Relaxed structures from a DFT study of these cases:
- H2 adsorbed on amorphous Ta2O5 with 4.7 OH per nm², carrying the product of O-H* + Ru(EtCp)(NC4H4) → O-Ru(EtCp)* + pyrrole
- the reaction Ru(EtCp)* + H2 → RuH* + EtCpH on amorphous Ta2O5 with 4.7 OH per nm², carrying the product of O-H* + Ru(EtCp)(NC4H4) → O-Ru(EtCp)* + pyrrole
- the reaction Ru(EtCp)* + H2 → RuH(EtCp)* + H* (with that H on an atom that held the fragment) on amorphous Ta2O5 with 4.7 OH per nm², carrying the product of O-H* + Ru(EtCp)(NC4H4) → O-Ru(EtCp)* + pyrrole

They can include metastable forms and reference structures, such as a clean host or a free molecule. Learned potentials proposed many of the starting structures, and made any amorphous part.

A slab (C7H22O66RuTa24), relaxed in r2SCAN+rVV10 with the first 49 atoms held:
120
Lattice="11.1278 0 0 -0.443 11.4116 0 0 0 27.5" pbc="T T F"
H 3.724 9.519 6
H 2.882 7.387 6.176
O 2.842 9.295 6.318
O 2.924 6.495 6.567
H 0.595 9.244 6.573
H 1.854 0.684 7.546
O 0.745 9.534 7.479
H 6.773 5.905 7.679
O 9.882 7.999 7.74
O 7.698 6.181 7.752
O 4.599 10.292 7.785
O 2.536 0.328 8.125
O 4.84 5.154 8.054
Ta 2.679 9.712 8.248
Ta 3.183 6.081 8.387
O 7.596 0.341 8.471
O 9.711 10.951 8.577
H 5.228 4.592 8.747
O 1.61 5.16 8.701
O 10.525 2.332 8.774
O 10.202 5.142 8.752
Ta 9.133 6.652 8.841
O 3.209 7.957 8.753
Ta 5.841 0.005 9.033
O 1.934 2.64 8.963
Ta 10.502 9.309 9.037
O 4.866 1.625 9.154
Ta 9.224 1.087 9.33
Ta 0.372 3.85 9.551
O 7.918 2.576 9.663
O 1.227 9.526 9.707
Ta 3.028 1.444 9.814
O 8.508 8.423 9.819
O 3.427 10.754 9.916
O -0.254 7.551 10.128
O 3.652 5.792 10.381
O 8.093 5.994 10.474
O 5.946 4.169 10.618
O 5.814 10.594 10.649
Ta 7.89 4.029 10.814
O 9.86 3.814 10.904
O 9.649 0.663 11.041
O 5.704 8.032 10.97
O 10.435 9.963 11.014
O 1.763 1.004 11.234
O 3.557 2.826 11.165
O 1.224 3.877 11.188
Ta 7.494 7.897 11.373
O 2.809 8.551 11.393
Ta 4.323 4.611 11.556
Ta 0.795 8.409 11.566
Ta 4.364 9.52 11.584
Ta -0.202 11.402 12.203
O -0.037 2.023 12.547
O 1.252 6.795 12.462
O 7.695 9.406 12.456
O 3.791 11.174 12.541
O 8.009 3.521 12.589
Ta 1.947 2.737 12.72
O 10.193 8.092 12.726
O 0.99 9.98 12.73
O 5.37 5.511 12.889
Ta 10.053 3.586 12.974
O 2.915 4.626 12.962
O 9.966 5.428 12.976
O 7.673 6.807 12.994
O 4.837 8.96 13.342
O 3.594 2.306 13.656
O 9.72 11.097 13.684
O 1.647 0.895 13.773
O 0.784 3.912 13.837
Ta 3.504 0.417 14.096
Ta 1.792 5.87 14.099
Ta 9.63 6.985 14.084
Ta 8.204 10.153 14.156
O 6.746 11.339 14.213
Ta 6.502 5.893 14.333
O 3.049 7.164 14.462
O 9.422 3.108 14.737
O 0.13 6.668 14.934
O 8.599 8.449 14.933
O 2.935 10.061 14.974
O 8.335 5.627 15.14
H -0.011 9.284 15.057
O 6.29 4.21 15.212
Ta 4.261 8.589 15.155
O 5.645 7.136 15.343
O 4.824 0.827 15.48
H 0.591 0.46 15.729
Ta 8.014 3.67 15.847
O 2.23 5.121 15.857
O 5.452 9.763 16.031
Ta 6.515 0.221 16.056
C 0.049 9.657 16.066
H 1.779 4.347 16.206
O 8.065 10.737 16.154
O 7.385 1.971 16.263
C 0.208 11.045 16.418
H 8.326 10.111 16.835
H 2.794 7.391 16.932
O 3.301 8.214 16.92
Ru 1.981 9.965 16.921
H 0.792 2.394 16.987
H 2.477 1.95 17.312
H 0.11 7.806 17.296
C 0.14 8.886 17.253
H 3.395 10.902 17.432
O 8.554 4.185 17.592
C 1.511 2.16 17.778
C 0.427 11.124 17.825
O 6.414 0.105 17.986
H 3.061 10.544 18.137
C 0.389 9.774 18.349
H 1.624 3.047 18.403
H 8.415 3.617 18.354
H 5.802 10.679 18.423
C 1.032 0.974 18.61
H 0.061 1.214 19.061
H 1.717 0.795 19.444
H 0.496 9.494 19.386

A slab (C7H22O66RuTa24), relaxed in r2SCAN+rVV10 with the first 49 atoms held:
120
Lattice="11.1278 0 0 -0.443 11.4116 0 0 0 27.5" pbc="T T F"
H 3.724 9.519 6
H 2.882 7.387 6.176
O 2.842 9.295 6.318
O 2.924 6.495 6.567
H 0.595 9.244 6.573
H 1.854 0.684 7.546
O 0.745 9.534 7.479
H 6.773 5.905 7.679
O 9.882 7.999 7.74
O 7.698 6.181 7.752
O 4.599 10.292 7.785
O 2.536 0.328 8.125
O 4.84 5.154 8.054
Ta 2.679 9.712 8.248
Ta 3.183 6.081 8.387
O 7.596 0.341 8.471
O 9.711 10.951 8.577
H 5.228 4.592 8.747
O 1.61 5.16 8.701
O 10.525 2.332 8.774
O 10.202 5.142 8.752
Ta 9.133 6.652 8.841
O 3.209 7.957 8.753
Ta 5.841 0.005 9.033
O 1.934 2.64 8.963
Ta 10.502 9.309 9.037
O 4.866 1.625 9.154
Ta 9.224 1.087 9.33
Ta 0.372 3.85 9.551
O 7.918 2.576 9.663
O 1.227 9.526 9.707
Ta 3.028 1.444 9.814
O 8.508 8.423 9.819
O 3.427 10.754 9.916
O -0.254 7.551 10.128
O 3.652 5.792 10.381
O 8.093 5.994 10.474
O 5.946 4.169 10.618
O 5.814 10.594 10.649
Ta 7.89 4.029 10.814
O 9.86 3.814 10.904
O 9.649 0.663 11.041
O 5.704 8.032 10.97
O 10.435 9.963 11.014
O 1.763 1.004 11.234
O 3.557 2.826 11.165
O 1.224 3.877 11.188
Ta 7.494 7.897 11.373
O 2.809 8.551 11.393
Ta 4.323 4.61 11.554
Ta 0.797 8.406 11.563
Ta 4.362 9.523 11.582
Ta -0.198 11.4 12.204
O 1.252 6.779 12.435
O 7.688 9.41 12.455
O 3.775 11.175 12.542
O -0.038 2.023 12.553
O 8.008 3.52 12.588
Ta 1.941 2.736 12.724
O 10.193 8.088 12.713
O 0.989 9.975 12.731
O 5.374 5.508 12.888
Ta 10.053 3.591 12.974
O 2.917 4.627 12.959
O 9.96 5.431 12.973
O 7.675 6.816 12.999
O 4.832 8.984 13.343
O 3.573 2.3 13.675
O 9.718 11.095 13.686
O 1.637 0.878 13.774
O 0.786 3.917 13.84
Ta 3.489 0.403 14.101
Ta 1.801 5.884 14.086
Ta 9.634 6.993 14.079
Ta 8.194 10.164 14.149
O 6.754 11.371 14.207
Ta 6.497 5.903 14.334
O 3.013 7.228 14.432
O 9.421 3.126 14.738
O 0.137 6.658 14.92
O 8.63 8.468 14.934
O 2.887 10.079 15.039
O 8.333 5.644 15.143
O 6.289 4.227 15.228
Ta 4.244 8.614 15.156
O 5.629 7.153 15.321
H -0.198 9.744 15.329
O 4.818 0.836 15.477
H 0.145 0.991 15.559
O 2.327 5.154 15.824
Ta 8.018 3.689 15.854
Ta 6.512 0.242 16.048
O 5.452 9.784 16.012
H 2.043 4.3 16.158
O 8.053 10.727 16.152
O 7.396 1.985 16.262
C -0.01 9.803 16.391
C 0.218 0.989 16.645
H 2.112 2.052 16.668
H 0.66 3.079 16.792
H 8.276 10.069 16.818
O 3.385 8.162 16.944
H 10.324 1.154 17.011
H 2.895 7.329 16.959
H 0.19 7.661 16.959
C 1.11 2.133 17.103
Ru 2.032 9.877 17.064
C 0.184 11.039 17.108
C 0.232 8.701 17.246
H 3.369 10.974 17.421
O 8.571 4.198 17.595
O 6.419 0.121 17.977
H 3.221 10.52 18.134
H 1.226 2.163 18.189
H 8.46 3.628 18.361
C 0.605 10.657 18.425
H 5.822 10.696 18.421
C 0.639 9.226 18.524
H 0.864 11.342 19.219
H 0.89 8.652 19.403

A slab (C7H20O66RuTa24), relaxed in r2SCAN+rVV10 with the first 49 atoms held:
118
Lattice="11.1278 0 0 -0.443 11.4116 0 0 0 27.5" pbc="T T F"
H 3.724 9.519 6
H 2.882 7.387 6.176
O 2.842 9.295 6.318
O 2.924 6.495 6.567
H 0.595 9.244 6.573
H 1.854 0.684 7.546
O 0.745 9.534 7.479
H 6.773 5.905 7.679
O 9.882 7.999 7.74
O 7.698 6.181 7.752
O 4.599 10.292 7.785
O 2.536 0.328 8.125
O 4.84 5.154 8.054
Ta 2.679 9.712 8.248
Ta 3.183 6.081 8.387
O 7.596 0.341 8.471
O 9.711 10.951 8.577
H 5.228 4.592 8.747
O 1.61 5.16 8.701
O 10.525 2.332 8.774
O 10.202 5.142 8.752
Ta 9.133 6.652 8.841
O 3.209 7.957 8.753
Ta 5.841 0.005 9.033
O 1.934 2.64 8.963
Ta 10.502 9.309 9.037
O 4.866 1.625 9.154
Ta 9.224 1.087 9.33
Ta 0.372 3.85 9.551
O 7.918 2.576 9.663
O 1.227 9.526 9.707
Ta 3.028 1.444 9.814
O 8.508 8.423 9.819
O 3.427 10.754 9.916
O -0.254 7.551 10.128
O 3.652 5.792 10.381
O 8.093 5.994 10.474
O 5.946 4.169 10.618
O 5.814 10.594 10.649
Ta 7.89 4.029 10.814
O 9.86 3.814 10.904
O 9.649 0.663 11.041
O 5.704 8.032 10.97
O 10.435 9.963 11.014
O 1.763 1.004 11.234
O 3.557 2.826 11.165
O 1.224 3.877 11.188
Ta 7.494 7.897 11.373
O 2.809 8.551 11.393
Ta 4.328 4.611 11.555
Ta 0.792 8.422 11.564
Ta 4.361 9.524 11.579
Ta -0.224 11.41 12.215
O -0.045 2.033 12.522
O 1.253 6.8 12.462
O 7.697 9.4 12.468
O 3.745 11.131 12.549
O 8.007 3.543 12.595
Ta 1.945 2.718 12.712
O 10.188 8.085 12.704
O 0.988 9.993 12.726
O 5.386 5.502 12.881
Ta 10.053 3.59 12.978
O 2.929 4.58 12.974
O 9.996 5.429 12.992
O 7.687 6.812 12.997
O 4.876 8.95 13.331
O 3.569 2.225 13.632
O 9.686 11.111 13.691
O 1.569 0.884 13.788
O 0.793 3.903 13.845
Ta 3.401 0.341 14.1
Ta 1.795 5.848 14.064
Ta 9.656 7.003 14.09
Ta 8.179 10.155 14.168
O 6.693 11.301 14.212
Ta 6.534 5.866 14.324
O 3.176 7.036 14.328
O 9.42 3.062 14.724
O 0.162 6.725 14.92
O 2.906 9.933 14.894
O 8.657 8.47 14.961
O 8.352 5.594 15.129
Ta 4.282 8.492 15.1
O 6.289 4.182 15.187
O 5.7 7.105 15.368
O 4.726 0.745 15.469
H 0.125 0.178 15.785
Ta 7.999 3.608 15.827
O 2.156 5.251 15.91
O 5.387 9.713 16.046
Ta 6.423 0.171 16.052
O 7.328 1.924 16.217
O 7.982 10.714 16.171
H 2.151 1.995 16.278
H 1.487 4.725 16.358
O 3.114 8.144 16.739
Ru 1.819 9.867 16.659
C 0.121 11.141 16.664
H 2.662 7.284 16.773
H 10.246 9.128 16.79
H 8.214 10.096 16.868
C -0.193 9.846 17.213
C 2.202 1.663 17.321
C 1.599 0.305 17.462
H 3.261 1.622 17.587
O 8.539 4.108 17.574
H 0.446 2.826 17.869
O 6.294 0.122 17.98
C 1.477 2.684 18.203
H 1.993 3.645 18.175
H 8.41 3.538 18.337
C 0.608 9.64 18.381
H 5.579 10.736 18.439
C 1.464 10.772 18.516
H 0.624 8.749 18.992
H 1.447 2.351 19.243
H 2.229 10.908 19.267

A slab (C7H22O66RuTa24), relaxed in r2SCAN+rVV10 with the first 49 atoms held:
120
Lattice="11.1278 0 0 -0.443 11.4116 0 0 0 27.5" pbc="T T F"
H 3.724 9.519 6
H 2.882 7.387 6.176
O 2.842 9.295 6.318
O 2.924 6.495 6.567
H 0.595 9.244 6.573
H 1.854 0.684 7.546
O 0.745 9.534 7.479
H 6.773 5.905 7.679
O 9.882 7.999 7.74
O 7.698 6.181 7.752
O 4.599 10.292 7.785
O 2.536 0.328 8.125
O 4.84 5.154 8.054
Ta 2.679 9.712 8.248
Ta 3.183 6.081 8.387
O 7.596 0.341 8.471
O 9.711 10.951 8.577
H 5.228 4.592 8.747
O 1.61 5.16 8.701
O 10.525 2.332 8.774
O 10.202 5.142 8.752
Ta 9.133 6.652 8.841
O 3.209 7.957 8.753
Ta 5.841 0.005 9.033
O 1.934 2.64 8.963
Ta 10.502 9.309 9.037
O 4.866 1.625 9.154
Ta 9.224 1.087 9.33
Ta 0.372 3.85 9.551
O 7.918 2.576 9.663
O 1.227 9.526 9.707
Ta 3.028 1.444 9.814
O 8.508 8.423 9.819
O 3.427 10.754 9.916
O -0.254 7.551 10.128
O 3.652 5.792 10.381
O 8.093 5.994 10.474
O 5.946 4.169 10.618
O 5.814 10.594 10.649
Ta 7.89 4.029 10.814
O 9.86 3.814 10.904
O 9.649 0.663 11.041
O 5.704 8.032 10.97
O 10.435 9.963 11.014
O 1.763 1.004 11.234
O 3.557 2.826 11.165
O 1.224 3.877 11.188
Ta 7.494 7.897 11.373
O 2.809 8.551 11.393
Ta 4.325 4.613 11.556
Ta 0.793 8.411 11.566
Ta 4.365 9.519 11.585
Ta -0.205 11.403 12.207
O -0.035 2.024 12.545
O 1.25 6.791 12.46
O 7.686 9.404 12.466
O 3.79 11.165 12.543
O 8.008 3.524 12.588
Ta 1.952 2.729 12.718
O 10.195 8.091 12.724
O 0.991 9.981 12.729
O 5.373 5.513 12.884
Ta 10.054 3.586 12.97
O 2.916 4.616 12.963
O 9.973 5.428 12.971
O 7.676 6.802 12.988
O 4.841 8.957 13.346
O 3.593 2.291 13.655
O 9.724 11.095 13.693
O 1.64 0.891 13.775
O 0.787 3.91 13.841
Ta 3.495 0.4 14.099
Ta 1.777 5.854 14.088
Ta 9.625 6.983 14.082
Ta 8.2 10.162 14.16
O 6.776 11.381 14.232
Ta 6.514 5.885 14.329
O 3.054 7.147 14.429
O 9.418 3.102 14.722
O 0.125 6.661 14.936
O 8.6 8.445 14.928
O 2.933 10.039 14.971
O 8.332 5.633 15.145
Ta 4.237 8.553 15.142
H -0.038 9.276 15.086
O 6.296 4.182 15.175
O 5.649 7.125 15.339
O 4.814 0.802 15.48
H 0.618 0.45 15.749
Ta 7.993 3.61 15.836
O 2.239 5.146 15.861
Ta 6.482 0.15 16.081
C 0.045 9.651 16.093
O 5.424 9.739 16.063
H 1.808 4.368 16.224
O 8.029 10.671 16.18
O 7.41 1.923 16.271
C 0.228 11.037 16.44
H 8.239 9.987 16.824
H 2.773 7.329 16.903
O 3.275 8.155 16.892
Ru 1.985 9.927 16.927
H 0.923 2.38 16.985
H 2.591 1.89 17.331
H 0.106 7.803 17.328
C 0.14 8.883 17.283
H 3.434 10.809 17.47
O 8.539 4.171 17.569
H 8.77 5.093 17.716
C 1.626 2.132 17.785
C 0.464 11.118 17.844
O 6.377 0.182 18.007
H 3.097 10.441 18.157
H 1.758 3.02 18.405
C 0.411 9.772 18.373
H 6.82 0.846 18.538
C 1.103 0.968 18.622
H 0.137 1.245 19.062
H 0.529 9.494 19.409
H 1.776 0.772 19.461

A slab (C7H22O66RuTa24), relaxed in r2SCAN+rVV10 with the first 49 atoms held:
120
Lattice="11.1278 0 0 -0.443 11.4116 0 0 0 27.5" pbc="T T F"
H 3.724 9.519 6
H 2.882 7.387 6.176
O 2.842 9.295 6.318
O 2.924 6.495 6.567
H 0.595 9.244 6.573
H 1.854 0.684 7.546
O 0.745 9.534 7.479
H 6.773 5.905 7.679
O 9.882 7.999 7.74
O 7.698 6.181 7.752
O 4.599 10.292 7.785
O 2.536 0.328 8.125
O 4.84 5.154 8.054
Ta 2.679 9.712 8.248
Ta 3.183 6.081 8.387
O 7.596 0.341 8.471
O 9.711 10.951 8.577
H 5.228 4.592 8.747
O 1.61 5.16 8.701
O 10.525 2.332 8.774
O 10.202 5.142 8.752
Ta 9.133 6.652 8.841
O 3.209 7.957 8.753
Ta 5.841 0.005 9.033
O 1.934 2.64 8.963
Ta 10.502 9.309 9.037
O 4.866 1.625 9.154
Ta 9.224 1.087 9.33
Ta 0.372 3.85 9.551
O 7.918 2.576 9.663
O 1.227 9.526 9.707
Ta 3.028 1.444 9.814
O 8.508 8.423 9.819
O 3.427 10.754 9.916
O -0.254 7.551 10.128
O 3.652 5.792 10.381
O 8.093 5.994 10.474
O 5.946 4.169 10.618
O 5.814 10.594 10.649
Ta 7.89 4.029 10.814
O 9.86 3.814 10.904
O 9.649 0.663 11.041
O 5.704 8.032 10.97
O 10.435 9.963 11.014
O 1.763 1.004 11.234
O 3.557 2.826 11.165
O 1.224 3.877 11.188
Ta 7.494 7.897 11.373
O 2.809 8.551 11.393
Ta 4.327 4.613 11.553
Ta 0.792 8.414 11.559
Ta 4.366 9.514 11.586
Ta -0.204 11.405 12.208
O 1.238 6.779 12.435
O -0.037 2.027 12.548
O 7.678 9.405 12.471
O 3.768 11.157 12.545
O 8.005 3.519 12.587
Ta 1.945 2.724 12.721
O 10.178 8.082 12.692
O 0.985 9.975 12.732
O 5.373 5.53 12.868
Ta 10.046 3.588 12.983
O 2.925 4.6 12.97
O 9.969 5.424 12.976
O 7.68 6.814 12.99
O 4.832 8.973 13.348
O 3.57 2.262 13.667
O 9.713 11.106 13.691
O 1.616 0.864 13.781
O 0.792 3.911 13.849
Ta 3.469 0.37 14.103
Ta 1.785 5.864 14.058
Ta 9.631 6.998 14.073
Ta 8.194 10.172 14.157
O 6.768 11.392 14.228
Ta 6.509 5.902 14.319
O 3.076 7.15 14.344
O 9.406 3.131 14.737
O 0.134 6.678 14.91
O 8.661 8.478 14.944
O 2.88 10.032 15.046
O 8.319 5.652 15.143
Ta 4.211 8.558 15.146
O 6.277 4.191 15.153
O 5.652 7.145 15.323
O 4.79 0.785 15.479
H -0.163 10.317 15.457
Ta 7.959 3.631 15.838
O 2.239 5.245 15.879
H 1.012 1.462 16.011
O 5.42 9.736 16.049
Ta 6.469 0.156 16.069
O 8.024 10.687 16.175
O 7.382 1.936 16.26
H 1.747 4.526 16.285
C 0.066 10.184 16.506
H 2.808 7.139 16.812
H -0.137 7.979 16.778
O 3.298 7.978 16.849
H 8.236 10.008 16.823
C 0.956 1.297 17.09
Ru 2.095 9.779 17.107
H 9.928 1.494 17.173
C 0.105 8.945 17.194
H 10.798 3.017 17.413
C 0.531 11.24 17.365
H 1.838 1.762 17.541
H 3.567 10.665 17.522
C 10.811 1.948 17.631
O 8.405 4.235 17.585
H 8.571 5.171 17.731
O 6.388 0.175 17.997
H 3.401 10.159 18.184
H 6.846 0.829 18.528
C 0.625 9.201 18.516
C 0.866 10.61 18.611
H 10.729 1.826 18.713
H 0.778 8.473 19.297
H 1.27 11.122 19.473

A slab (C7H20O66RuTa24), relaxed in r2SCAN+rVV10 with the first 49 atoms held:
118
Lattice="11.1278 0 0 -0.443 11.4116 0 0 0 27.5" pbc="T T F"
H 3.724 9.519 6
H 2.882 7.387 6.176
O 2.842 9.295 6.318
O 2.924 6.495 6.567
H 0.595 9.244 6.573
H 1.854 0.684 7.546
O 0.745 9.534 7.479
H 6.773 5.905 7.679
O 9.882 7.999 7.74
O 7.698 6.181 7.752
O 4.599 10.292 7.785
O 2.536 0.328 8.125
O 4.84 5.154 8.054
Ta 2.679 9.712 8.248
Ta 3.183 6.081 8.387
O 7.596 0.341 8.471
O 9.711 10.951 8.577
H 5.228 4.592 8.747
O 1.61 5.16 8.701
O 10.525 2.332 8.774
O 10.202 5.142 8.752
Ta 9.133 6.652 8.841
O 3.209 7.957 8.753
Ta 5.841 0.005 9.033
O 1.934 2.64 8.963
Ta 10.502 9.309 9.037
O 4.866 1.625 9.154
Ta 9.224 1.087 9.33
Ta 0.372 3.85 9.551
O 7.918 2.576 9.663
O 1.227 9.526 9.707
Ta 3.028 1.444 9.814
O 8.508 8.423 9.819
O 3.427 10.754 9.916
O -0.254 7.551 10.128
O 3.652 5.792 10.381
O 8.093 5.994 10.474
O 5.946 4.169 10.618
O 5.814 10.594 10.649
Ta 7.89 4.029 10.814
O 9.86 3.814 10.904
O 9.649 0.663 11.041
O 5.704 8.032 10.97
O 10.435 9.963 11.014
O 1.763 1.004 11.234
O 3.557 2.826 11.165
O 1.224 3.877 11.188
Ta 7.494 7.897 11.373
O 2.809 8.551 11.393
Ta 4.327 4.611 11.555
Ta 0.792 8.419 11.564
Ta 4.361 9.523 11.578
Ta -0.222 11.408 12.214
O -0.044 2.032 12.526
O 1.252 6.797 12.459
O 7.697 9.4 12.468
O 3.75 11.135 12.548
O 8.007 3.54 12.595
Ta 1.944 2.72 12.712
O 10.187 8.084 12.703
O 0.987 9.991 12.726
O 5.384 5.504 12.882
Ta 10.052 3.589 12.978
O 2.927 4.583 12.972
O 9.993 5.427 12.994
O 7.686 6.812 12.998
O 4.871 8.952 13.332
O 3.571 2.233 13.634
O 9.687 11.111 13.69
O 1.577 0.883 13.789
O 0.792 3.903 13.845
Ta 3.412 0.35 14.098
Ta 1.794 5.85 14.066
Ta 9.655 7.003 14.09
Ta 8.181 10.155 14.168
O 6.694 11.301 14.213
Ta 6.53 5.871 14.325
O 3.166 7.046 14.335
O 9.419 3.067 14.726
O 0.162 6.724 14.92
O 2.903 9.946 14.905
O 8.657 8.471 14.961
O 8.349 5.599 15.13
Ta 4.277 8.501 15.104
O 6.287 4.188 15.19
O 5.695 7.112 15.366
O 4.73 0.753 15.473
H 0.114 0.139 15.786
Ta 7.998 3.615 15.829
O 2.162 5.237 15.903
O 5.387 9.719 16.048
Ta 6.427 0.175 16.054
O 7.328 1.93 16.218
O 7.987 10.721 16.169
H 2.116 1.983 16.273
H 1.509 4.684 16.341
Ru 1.82 9.86 16.678
C 0.11 11.113 16.671
H 2.675 7.284 16.794
O 3.122 8.144 16.75
H 10.255 9.091 16.81
H 8.232 10.113 16.872
C -0.191 9.819 17.229
C 2.165 1.66 17.319
C 1.579 0.295 17.467
H 3.223 1.637 17.593
O 8.537 4.113 17.576
H 0.388 2.801 17.845
O 6.305 0.122 17.982
C 1.417 2.675 18.19
H 1.92 3.644 18.166
H 8.409 3.544 18.339
C 0.61 9.63 18.4
H 5.599 10.734 18.441
C 1.452 10.773 18.528
H 0.632 8.745 19.019
H 1.382 2.345 19.23
H 2.215 10.923 19.279

A slab (H12O66RuTa24), relaxed in r2SCAN+rVV10 with the first 49 atoms held:
103
Lattice="11.1278 0 0 -0.443 11.4116 0 0 0 27.5" pbc="T T F"
H 3.724 9.519 6
H 2.882 7.387 6.176
O 2.842 9.295 6.318
O 2.924 6.495 6.567
H 0.595 9.244 6.573
H 1.854 0.684 7.546
O 0.745 9.534 7.479
H 6.773 5.905 7.679
O 9.882 7.999 7.74
O 7.698 6.181 7.752
O 4.599 10.292 7.785
O 2.536 0.328 8.125
O 4.84 5.154 8.054
Ta 2.679 9.712 8.248
Ta 3.183 6.081 8.387
O 7.596 0.341 8.471
O 9.711 10.951 8.577
H 5.228 4.592 8.747
O 1.61 5.16 8.701
O 10.525 2.332 8.774
O 10.202 5.142 8.752
Ta 9.133 6.652 8.841
O 3.209 7.957 8.753
Ta 5.841 0.005 9.033
O 1.934 2.64 8.963
Ta 10.502 9.309 9.037
O 4.866 1.625 9.154
Ta 9.224 1.087 9.33
Ta 0.372 3.85 9.551
O 7.918 2.576 9.663
O 1.227 9.526 9.707
Ta 3.028 1.444 9.814
O 8.508 8.423 9.819
O 3.427 10.754 9.916
O -0.254 7.551 10.128
O 3.652 5.792 10.381
O 8.093 5.994 10.474
O 5.946 4.169 10.618
O 5.814 10.594 10.649
Ta 7.89 4.029 10.814
O 9.86 3.814 10.904
O 9.649 0.663 11.041
O 5.704 8.032 10.97
O 10.435 9.963 11.014
O 1.763 1.004 11.234
O 3.557 2.826 11.165
O 1.224 3.877 11.188
Ta 7.494 7.897 11.373
O 2.809 8.551 11.393
Ta 4.33 4.607 11.548
Ta 0.786 8.362 11.546
Ta 4.369 9.537 11.574
O 1.119 6.622 12.211
Ta -0.224 11.384 12.252
O 9.965 7.978 12.536
O 7.636 9.425 12.458
O 3.83 11.233 12.488
O -0.05 1.998 12.571
O 7.991 3.487 12.578
Ta 1.92 2.728 12.698
O 2.896 4.615 12.919
O 5.355 5.468 12.914
O 0.793 9.786 12.922
Ta 10.011 3.549 13.005
O 7.587 6.809 13.01
O 9.941 5.379 13.108
O 4.837 9.038 13.346
O 1.677 0.823 13.712
O 3.551 2.375 13.674
O 9.634 11.154 13.672
O 0.776 3.911 13.82
Ta 1.757 5.9 13.895
Ta 9.538 7.035 14.045
O 3.12 7.158 13.982
Ta 3.568 0.488 14.06
Ta 8.124 10.191 14.15
O 6.633 11.312 14.254
Ta 6.432 5.918 14.384
Ru 1.485 8.67 14.673
O 9.361 3.095 14.752
O 0.165 6.979 14.755
O 8.557 8.492 14.915
O 2.84 10.158 14.885
Ta 4.121 8.588 15.085
O 6.219 4.225 15.241
O 8.263 5.658 15.154
O 5.502 7.148 15.371
O 4.781 0.857 15.514
H 0.49 9.593 15.467
O 2.148 5.396 15.762
Ta 7.931 3.635 15.861
Ta 6.42 0.153 16.137
O 5.232 9.76 16.111
O 7.952 10.692 16.176
O 7.312 1.942 16.251
H 1.633 4.756 16.259
O 2.642 8.008 16.368
H 2.489 7.043 16.469
H 8.248 10.071 16.847
O 8.463 4.171 17.592
O 6.357 0.128 18.054
H 8.389 3.61 18.369
H 5.604 10.804 18.584

A slab (C7H20O66RuTa24), relaxed in r2SCAN+rVV10 with the first 49 atoms held:
118
Lattice="11.1278 0 0 -0.443 11.4116 0 0 0 27.5" pbc="T T F"
H 3.724 9.519 6
H 2.882 7.387 6.176
O 2.842 9.295 6.318
O 2.924 6.495 6.567
H 0.595 9.244 6.573
H 1.854 0.684 7.546
O 0.745 9.534 7.479
H 6.773 5.905 7.679
O 9.882 7.999 7.74
O 7.698 6.181 7.752
O 4.599 10.292 7.785
O 2.536 0.328 8.125
O 4.84 5.154 8.054
Ta 2.679 9.712 8.248
Ta 3.183 6.081 8.387
O 7.596 0.341 8.471
O 9.711 10.951 8.577
H 5.228 4.592 8.747
O 1.61 5.16 8.701
O 10.525 2.332 8.774
O 10.202 5.142 8.752
Ta 9.133 6.652 8.841
O 3.209 7.957 8.753
Ta 5.841 0.005 9.033
O 1.934 2.64 8.963
Ta 10.502 9.309 9.037
O 4.866 1.625 9.154
Ta 9.224 1.087 9.33
Ta 0.372 3.85 9.551
O 7.918 2.576 9.663
O 1.227 9.526 9.707
Ta 3.028 1.444 9.814
O 8.508 8.423 9.819
O 3.427 10.754 9.916
O -0.254 7.551 10.128
O 3.652 5.792 10.381
O 8.093 5.994 10.474
O 5.946 4.169 10.618
O 5.814 10.594 10.649
Ta 7.89 4.029 10.814
O 9.86 3.814 10.904
O 9.649 0.663 11.041
O 5.704 8.032 10.97
O 10.435 9.963 11.014
O 1.763 1.004 11.234
O 3.557 2.826 11.165
O 1.224 3.877 11.188
Ta 7.494 7.897 11.373
O 2.809 8.551 11.393
Ta 4.326 4.612 11.556
Ta 0.792 8.414 11.569
Ta 4.358 9.527 11.579
Ta -0.218 11.408 12.21
O -0.045 2.031 12.524
O 1.263 6.802 12.475
O 7.698 9.399 12.469
O 8.006 3.54 12.595
O 3.753 11.135 12.552
Ta 1.944 2.722 12.71
O 10.193 8.082 12.711
O 0.99 9.99 12.724
O 5.381 5.509 12.884
Ta 10.051 3.587 12.977
O 2.924 4.592 12.969
O 9.993 5.427 12.994
O 7.687 6.813 13
O 4.862 8.942 13.334
O 3.572 2.243 13.636
O 9.694 11.108 13.688
O 1.58 0.886 13.783
O 0.788 3.901 13.841
Ta 3.415 0.358 14.104
Ta 1.79 5.841 14.088
Ta 9.657 6.999 14.095
Ta 8.189 10.154 14.166
O 6.711 11.312 14.207
Ta 6.529 5.871 14.326
O 3.142 7.05 14.411
O 9.42 3.07 14.728
O 0.159 6.708 14.935
O 2.917 9.959 14.904
O 8.662 8.47 14.963
O 8.349 5.602 15.132
Ta 4.286 8.507 15.11
O 6.29 4.188 15.189
O 5.694 7.11 15.371
O 4.749 0.764 15.467
H 0.096 0.109 15.717
Ta 8.003 3.621 15.833
O 2.17 5.142 15.886
Ta 6.445 0.182 16.047
O 5.411 9.724 16.034
H 2.116 2.02 16.139
O 7.34 1.935 16.228
O 8.003 10.724 16.166
H 1.571 4.502 16.279
C 0.102 11.141 16.622
Ru 1.871 9.98 16.698
O 3.151 8.247 16.802
H 10.351 9.076 16.829
H 2.676 7.409 16.887
H 8.238 10.106 16.863
C 1.968 1.832 17.208
C -0.138 9.855 17.225
C 1.509 0.421 17.415
H 1.127 2.482 17.493
O 8.535 4.126 17.58
H 3.542 3.221 17.695
H 4.027 1.531 17.819
O 6.312 0.118 17.975
C 3.208 2.227 17.996
H 8.403 3.554 18.341
C 0.655 9.763 18.415
H 5.593 10.729 18.426
C 1.424 10.959 18.51
H 3.001 2.248 19.068
H 0.724 8.906 19.068
H 2.164 11.176 19.266
